DFT-PBEsol gives La2FeAlO6 (space group P4/mmm, No. 123) an average volume per atom of 10.9 Å³ per atom. SevenNet-l3i5 (machine-learned potential) predicts that Ba2SrTi3O9 (space group Amm2, No. 38) (biaxially strained by -1.5% in the (001) plane) has an average volume per atom of 12.9 Å³ per atom. PBE+U predicts that Na2ScCoF7 (space group C2/m, No. 12) has an average volume per atom of 13.9 Å³ per atom. PET-OMat-S (machine-learned potential) predicts that Co2Cu3Al2 (space group R3m, No. 160) (biaxially strained by +0.5% in the (0001) plane) has an average volume per atom of 12.5 Å³ per atom. DFT-PBE gives CoAl (space group P2/m, No. 10) an average volume per atom of 12.0 Å³ per atom. DFT-PBE gives SbGaNAs (space group Pm, No. 6) an average volume per atom of 20.2 Å³ per atom. EAM (force field) gives NiAl5 (space group C2/m, No. 12) (ε_[100] = -1.5%, uniaxial) an average volume per atom of 14.7 Å³ per atom. MACE-MPA-0 (machine-learned potential) predicts that ordered W0.8Mo0.2N (space group P-6m2, No. 187) (ε_[0001] = +0.5%, uniaxial) has an average volume per atom of 9.9 Å³ per atom.